Simulation summary

Formula & Space group & Method & Enthalpy of formation [eV atom⁻¹] \\
\hline
Sc$_3$VO$_6$ & R-3, No. 148 & r2SCAN+U & -3.59 \\